Tl₄Nb₄O₁₃ [F-43m, cubic], element: O, hole: whole / r2SCAN, with a whole hole (remark: may be 1 to 2 eV off in a magnet with no gap) / O K-edge E_0 (first inflection, FCH) 530.0 eV / position of the first O K-edge XANES peak (full core hole) 530.5 eV / O K-edge XANES main peak position with a full core hole 535.1 eV